formula; system; functional; remark; result
the aqueous reaction H2O2 + Si(GeH3)2(OSiH3)2 → H2O + Si(GeH3)(OGeH3)(OSiH3)2; undissociated molecules at 1 mol/L in pure water, no explicit solvent; DLPNO-CCSD(T)/CBS//B3LYP-D4 plus ωB97M-V/SMD solvation; checked against only a few measurements; Gibbs free energy of reaction at 25 °C -478.1 kJ mol⁻¹
aqueous reaction with reactants H2O2 and SiBr(SiH3)3 and products HBr and Si(OOH)(SiH3)3; 1 M in pure H2O, no dissociation, no explicit solvent waters; LC-ωPBE-D3(BJ)/SMD//B3LYP-D4; checked against only a few measurements; Gibbs free energy of reaction at 25 °C 46.0 kJ mol⁻¹
aqueous reaction with reactants HF and SiH(OH)(GeH3)2 and products SiHF(OH)(GeH3) and GeH4; 1 M in pure H2O, no dissociation, no explicit solvent waters; ωB97M-V/C-PCM//B3LYP-D4; checked against only a few measurements; Gibbs free energy of reaction at 25 °C -130.0 kJ mol⁻¹
the aqueous reaction HF + SiH2(OH)(GeH3) → SiH2F(OH) + GeH4; undissociated molecules at 1 mol/L in pure water, no explicit solvent; r2SCAN-D4/SMD//B3LYP-D4; "checked against only a few measurements; the continuum hydrates HF too weakly"; Gibbs free energy of reaction at 25 °C -133.3 kJ mol⁻¹
reaction SiF2(NH2)(N(SiH3)2) + H2O → SiF2(OH)(NH2) + SiH3(NHSiH3) in aqueous solution; 1 M in pure H2O, no dissociation, no explicit solvent waters; DLPNO-CCSD(T)/CBS//B3LYP-D4 plus ωB97M-V/SMD solvation; checked against only a few measurements; Gibbs free energy of reaction at 25 °C -40.6 kJ mol⁻¹
the aqueous reaction HF + Ge(SiH3)2(OSiH3)2 → GeF(SiH3)(OSiH3)2 + SiH4; undissociated molecules at 1 mol/L in pure water, no explicit solvent; PBE0-D3(BJ)/SMD//B3LYP-D4; "checked against only a few measurements; the continuum hydrates HF too weakly"; Gibbs free energy of reaction at 25 °C -49.6 kJ mol⁻¹
aqueous reaction with reactants H3PO4 and Si2H6 and products P(O)(OH)2(OSiH3) and SiH4; 1 M in pure H2O, no dissociation, no explicit solvent waters; ωB97M-V/C-PCM//B3LYP-D4; checked against only a few measurements; Gibbs free energy of reaction at 25 °C -84.3 kJ mol⁻¹
the aqueous reaction H2O2 + SiHF2(OH) → H2O + SiF2(OH)2; undissociated molecules at 1 mol/L in pure water, no explicit solvent; PBE0-D3(BJ)/SMD//B3LYP-D4; checked against only a few measurements; Gibbs free energy of reaction at 25 °C -438.2 kJ mol⁻¹
the aqueous reaction H2O2 + As(OH)2(OAs(OH)2) → As(OH)2(OOH) + As(OH)3; undissociated molecules at 1 mol/L in pure water, no explicit solvent; LC-ωPBE-D3(BJ)/SMD//B3LYP-D4; checked against only a few measurements; Gibbs free energy of reaction at 25 °C 0.7 kJ mol⁻¹
H2O(aq) + Zn(OH)(OSn(OH)3)(H2O)2(aq) → Sn(OH)4(aq) + Zn(OH)2(H2O)2(aq); 1 M in pure H2O, no dissociation, no explicit solvent waters; ωB97M-V/SMD//B3LYP-D4; checked against only a few measurements; "Gibbs free energy of reaction at 25 °C -2.0 kJ mol⁻¹; electronic reaction energy ΔE 42.7 kJ mol⁻¹"
the aqueous reaction NH3 + Sn(OH)3(OSn(OH)3) → Sn(OH)3(NH2) + Sn(OH)4; undissociated molecules at 1 mol/L in pure water, no explicit solvent; ωB97M-V/SMD//B3LYP-D4; checked against only a few measurements; "Gibbs free energy of reaction at 25 °C 7.7 kJ mol⁻¹; electronic reaction energy ΔE 29.3 kJ mol⁻¹"
aqueous reaction with reactants H2O2 and SiH(OH)2(SiH3) and products H2O and Si(OH)3(SiH3); 1 M in pure H2O, no dissociation, no explicit solvent waters; DLPNO-CCSD(T)/CBS//B3LYP-D4 plus ωB97M-V/SMD solvation; checked against only a few measurements; Gibbs free energy of reaction at 25 °C -459.9 kJ mol⁻¹
aqueous reaction with reactants H2O and GeH2(OH)(SiH3) and products H2 and GeH(OH)2(SiH3); 1 M in pure H2O, no dissociation, no explicit solvent waters; LC-ωPBE-D3(BJ)/SMD//B3LYP-D4; checked against only a few measurements; Gibbs free energy of reaction at 25 °C -13.7 kJ mol⁻¹
H2O(aq) + Al(OH)2(OAlF(OH)(H2O))(H2O)(aq) → AlF(OH)2(H2O)(aq) + Al(OH)3(H2O)(aq); 1 M in pure H2O, no dissociation, no explicit solvent waters; LC-ωPBE-D3(BJ)/SMD//B3LYP-D4; checked against only a few measurements; Gibbs free energy of reaction at 25 °C 41.5 kJ mol⁻¹
aqueous reaction HF + H4F2O3Si3 (SMILES F[Si]1(F)O[SiH2]O[SiH2]O1) → SiF3(OSiH2OSiH2OH); 1 M in pure H2O, no dissociation, no explicit solvent waters; LC-ωPBE-D3(BJ)/SMD//B3LYP-D4; "checked against only a few measurements; the continuum hydrates HF too weakly"; Gibbs free energy of reaction at 25 °C -7.0 kJ mol⁻¹
the aqueous reaction HCl + Hf(OH)3(OAl(OH)2(H2O)) → Al(OH)3(H2O) + HfCl(OH)3; undissociated molecules at 1 mol/L in pure water, no explicit solvent; ωB97M-V/C-PCM//B3LYP-D4; checked against only a few measurements; Gibbs free energy of reaction at 25 °C -24.8 kJ mol⁻¹
conversion of [B(OH)3(OOH)]⁻ and H2O2 to [B(OH)2(OOH)2]⁻ and H2O in water; 1 M in pure H2O, no dissociation, no explicit solvent waters; LC-ωPBE-D3(BJ)/SMD//B3LYP-D4; checked against only a few measurements; Gibbs free energy of reaction at 25 °C -7.8 kJ mol⁻¹
conversion of H2O + SiF3(OGe(OH)3) to SiF3(OH) + Ge(OH)4 in water; 1 M in pure H2O, no dissociation, no explicit solvent waters; PBE0-D3(BJ)/SMD//B3LYP-D4; checked against only a few measurements; Gibbs free energy of reaction at 25 °C -3.8 kJ mol⁻¹
the aqueous reaction SiF(SiH3)3 + H2O → SiF(OH)(SiH3)2 + SiH4; undissociated molecules at 1 mol/L in pure water, no explicit solvent; ωB97M-V/C-PCM//B3LYP-D4; checked against only a few measurements; Gibbs free energy of reaction at 25 °C -106.1 kJ mol⁻¹
aqueous reaction HOOCCOOH + Zn(OH)(OGa(OH)2(H2O))(H2O)2 → Ga(OH)2(OC(O)(C(O)(OH)))(H2O) + Zn(OH)2(H2O)2; 1 M in pure H2O, no dissociation, no explicit solvent waters; ωB97M-V/C-PCM//B3LYP-D4; checked against only a few measurements; Gibbs free energy of reaction at 25 °C 59.6 kJ mol⁻¹
the aqueous reaction H2O + Si(SiH3)3(OSiH3) → Si(OH)(SiH3)2(OSiH3) + SiH4; undissociated molecules at 1 mol/L in pure water, no explicit solvent; PBE0-D3(BJ)/SMD//B3LYP-D4; checked against only a few measurements; Gibbs free energy of reaction at 25 °C -76.6 kJ mol⁻¹
aqueous reaction H2O + H16Si10 (SMILES [SiH2]1[SiH]2[SiH2][SiH]3[SiH2][SiH]1[SiH2][SiH]([SiH2]2)[SiH2]3) → H16OSi10 (SMILES O[Si]12[SiH2][SiH]3[SiH2][SiH]([SiH2][SiH]([SiH2]3)[SiH2]1)[SiH2]2) + H2; 1 M in pure H2O, no dissociation, no explicit solvent waters; PBE0-D3(BJ)/SMD//B3LYP-D4; checked against only a few measurements; Gibbs free energy of reaction at 25 °C -30.8 kJ mol⁻¹
aqueous reaction with reactants HCl and Ge(OH)3(OSiH3) and products SiH3(OH) and GeCl(OH)3; 1 M in pure H2O, no dissociation, no explicit solvent waters; ωB97M-V/C-PCM//B3LYP-D4; checked against only a few measurements; Gibbs free energy of reaction at 25 °C -20.0 kJ mol⁻¹
aqueous reaction H3PO4 + H12N4O2Si4 (SMILES O[Si]1(O)N[SiH2]N[SiH2]N[SiH2]N1) → Si(OH)2(OP(O)(OH)2)(NHSiH2NHSiH2NHSiH2NH2); 1 M in pure H2O, no dissociation, no explicit solvent waters; ωB97M-V/C-PCM//B3LYP-D4; checked against only a few measurements; Gibbs free energy of reaction at 25 °C -51.0 kJ mol⁻¹